Simulation summary

DFT-HSE06 run on alpha-Al2O3 (space group R-3c), As on O's site, charge 0, spin 1/2, about C2 symmetry, nucleus: As with 4 Al at 2.15 to 2.28 Å, part of the defect and with the most spin (remark: the isotropic part lacks core polarization; in a test radical the isotropic part was over 25% off the all-electron value) finished: isotropic ⁷⁵As hyperfine coupling a = 3.35 MHz, axial ⁷⁵As hyperfine coupling b (A∥ = a + 2b) = 263 MHz
PBEsol on HSE06 geometries run on zinc-blende GaAs, complex of N incorporated on the As sublattice and an As monovacancy, charge 0, spin 1/2, about C1 symmetry, nucleus: As with 4 Ga at 2.43 to 2.56 Å, 2.56 Å from the atom with the most spin (remark: this charge is never the stable one; the isotropic part lacks core polarization; in a test radical the isotropic part was over 25% off the all-electron value) finished: isotropic ⁷⁵As hyperfine coupling a = 145 MHz, axial ⁷⁵As hyperfine coupling b (A∥ = a + 2b) = 19.4 MHz
PBEsol on HSE06 geometries run on wurtzite ZnO (space group P63mc), As incorporated on the O sublattice, charge +1, spin 1, about C1 symmetry, nucleus: As with 4 Zn at 2.35 to 2.47 Å, part of the defect and with the most spin (remark: the isotropic part lacks core polarization; in a test radical the isotropic part was over 25% off the all-electron value) finished: isotropic ⁷⁵As hyperfine coupling a = -28.4 MHz, axial ⁷⁵As hyperfine coupling b (A∥ = a + 2b) = -90.3 MHz
PBEsol on HSE06 geometries run on C (space group Fd-3m), As-vacancy complex, charge +1, spin 1, about D3d symmetry, nucleus: As with 6 C at 2.02 Å, part of the defect, 2.02 Å from the atom with the most spin (remark: the isotropic part lacks core polarization; in a test radical the isotropic part was over 25% off the all-electron value) finished: isotropic ⁷⁵As hyperfine coupling a = -95.3 MHz, axial ⁷⁵As hyperfine coupling b (A∥ = a + 2b) = 2.04 MHz
r2SCAN on HSE06 geometries run on beta-Si3N4, As incorporated on the N sublattice, charge -1, spin 1/2, on the N site with 3 Si at a mean 1.74 Å, about C1 symmetry, nucleus: As with 3 Si at 2.15 to 2.25 Å, part of the defect, 2.25 Å from the atom with the most spin (remark: this charge is never the stable one; the isotropic part lacks core polarization; in a test radical the isotropic part was over 25% off the all-electron value) finished: isotropic ⁷⁵As hyperfine coupling a = 8.19 MHz, axial ⁷⁵As hyperfine coupling b (A∥ = a + 2b) = 1.86 MHz
DFT-HSE06 run on monoclinic HfO2 (space group P21/c), As incorporated on the O sublattice, charge +2, spin 1/2, on the O site with 3 Hf at a mean 2.08 Å, about C1 symmetry, nucleus: As with 1 O at 1.91 Å and 3 Hf at 2.56 to 2.83 Å, part of the defect and with the most spin (remark: this charge is never the stable one; the isotropic part lacks core polarization; in a test radical the isotropic part was over 25% off the all-electron value) finished: isotropic ⁷⁵As hyperfine coupling a = 188 MHz, axial ⁷⁵As hyperfine coupling b (A∥ = a + 2b) = 213 MHz
PBEsol on HSE06 geometries run on Si-I, As–vacancy pair (E center), charge 0, spin 1/2, about Cs symmetry, nucleus: As with 3 Si at 2.40 to 2.41 Å, part of the defect, 3.75 Å from the atom with the most spin (remark: the isotropic part lacks core polarization; in a test radical the isotropic part was over 25% off the all-electron value) finished: isotropic ⁷⁵As hyperfine coupling a = 54.9 MHz, axial ⁷⁵As hyperfine coupling b (A∥ = a + 2b) = 1.53 MHz
r2SCAN on HSE06 geometries run on wurtzite AlN (space group P63mc), As incorporated on the Al sublattice, charge -3, spin 1/2, about C1 symmetry, nucleus: As with 1 N at 2.01 Å and 2 Al at 2.52 to 2.58 Å, part of the defect and with the most spin (remark: this charge is never the stable one; the isotropic part lacks core polarization; in a test radical the isotropic part was over 25% off the all-electron value) finished: isotropic ⁷⁵As hyperfine coupling a = 81.7 MHz, axial ⁷⁵As hyperfine coupling b (A∥ = a + 2b) = 186 MHz
PBEsol on HSE06 geometries run on alpha-quartz SiO2, complex of As incorporated on the Si sublattice and Mg incorporated on the Si sublattice, charge 0, spin 1/2, about C1 symmetry, nucleus: As with 4 O at 1.62 to 1.70 Å, part of the defect, 4.19 Å from the atom with the most spin (remark: HSE06, which gave the structure, may spread the hole too far; the isotropic part lacks core polarization; in a test radical the isotropic part was over 25% off the all-electron value) finished: isotropic ⁷⁵As hyperfine coupling a = -2.39 MHz, axial ⁷⁵As hyperfine coupling b (A∥ = a + 2b) = 0.11 MHz